DFT results

Calculations on LaCl(g) + e⁻ → La⁻(g) + Cl(g) with ωB97M-V//ωB97X-D3(BJ) (remark: not checked against measurements; a ground state's spin is unsure; spin-contaminated; an atom's spin-orbit lowering may be too small) yield a 0 K thermochemical threshold energy of 4.89 eV.

With CCSD(T)//ωB97X-D3(BJ), we obtain for the gas-phase DEA reaction PbF3 + e⁻ → PbF2⁻ + F (remark: not checked against measurements) a 0 K thermochemical threshold energy of 0.08 eV.

With PBE0-D3(BJ)//ωB97X-D3(BJ), we obtain for the gas-phase DEA reaction SbO2Cl + e⁻ → SbO2⁻ + Cl (remark: not checked against measurements) a 0 K thermochemical threshold energy of -0.87 eV.

Calculations on the gas-phase dissociative ionization e⁻ + WH2Cl2 → WH2Cl⁺ + Cl + 2 e⁻ with ωB97M-V//ωB97X-D3(BJ) (remark: not checked against measurements) yield a 0 K thermochemical threshold energy of 12.89 eV.

With B2GP-PLYP-D3(BJ)//ωB97X-D3(BJ), we obtain for the gas-phase dissociative ionization e⁻ + B(SiH3) → B⁺ + SiH3 + 2 e⁻ (remark: not checked against measurements; a structure keeps a stray imaginary mode) a 0 K thermochemical threshold energy of 10.88 eV.

With PBE0-D3(BJ)//ωB97X-D3(BJ), we obtain for the gas-phase dissociative ionization e⁻ + MoO(NMe2) → Mo(NMe2) + O⁺ + 2 e⁻ (remark: not checked against measurements) a 0 K thermochemical threshold energy of 20.28 eV.

Calculations on the NCO⁻ + BCl2 fragmentation channel in DEA to gaseous BCl2(NCO) with CCSD(T)//ωB97X-D3(BJ) (remark: not checked against measurements) yield a 0 K thermochemical threshold energy of 2.09 eV.

Calculations on the gas-phase dissociative electron attachment e⁻ + tBuNHNH2 → tBu⁻ + N2H3 (parent molecule: tert-butylhydrazine) with ωB97M-V//ωB97X-D3(BJ) (remark: not checked against measurements) yield a 0 K thermochemical threshold energy of 2.86 eV.

With PBE0-D3(BJ)//ωB97X-D3(BJ), we obtain for the gas-phase ion-pair formation e⁻ + SiFBr3 → SiBr3⁺ + F⁻ + e⁻ (remark: not checked against measurements) a 0 K thermochemical threshold energy of 10.58 eV.

With PBE0-D3(BJ)//ωB97X-D3(BJ), we obtain for the gas-phase DEA reaction Ta(O)H2 + e⁻ → Ta(O)H⁻ + H (remark: not checked against measurements) a 0 K thermochemical threshold energy of 1.92 eV.

Calculations on the gas-phase dissociative ionization e⁻ + SiH2(py) → SiH2 + pyridine⁺ + 2 e⁻ (py: pyridine) with r2SCAN-D4//ωB97X-D3(BJ) (remark: not checked against measurements) yield a 0 K thermochemical threshold energy of 10.35 eV.

With r2SCAN-D4//ωB97X-D3(BJ), we obtain for the gas-phase ion-pair formation e⁻ + Ta(NtBu) → Ta⁻ + NtBu⁺ (rearranged) + e⁻ (remark: not checked against measurements; an atom's spin-orbit lowering may be too small) a 0 K thermochemical threshold energy of 11.40 eV.

With ωB97M-V//ωB97X-D3(BJ), we obtain for the gas-phase dissociative electron attachment e⁻ + TeMe(CF3) → Te(CF3)⁻ + CH3 (remark: not checked against measurements) a 0 K thermochemical threshold energy of -0.27 eV.

Calculations on the ionizing collision of an electron with a free WOCl4 molecule producing WCl4 + O⁺ + 2e with ωB97M-V//ωB97X-D3(BJ) (remark: not checked against measurements) yield a 0 K thermochemical threshold energy of 19.60 eV.

With ωB97M-V//ωB97X-D3(BJ), we obtain for the gas-phase dissociative electron attachment e⁻ + ZnMe(NEt2) → Zn(NEt2) + CH3⁻ (remark: not checked against measurements) a 0 K thermochemical threshold energy of 3.26 eV.

Calculations on the gas-phase dissociative ionization e⁻ + SnCl2(OiPr) → SnCl2⁺ + OiPr + 2 e⁻ with r2SCAN-D4//ωB97X-D3(BJ) (remark: not checked against measurements) yield a 0 K thermochemical threshold energy of 11.26 eV.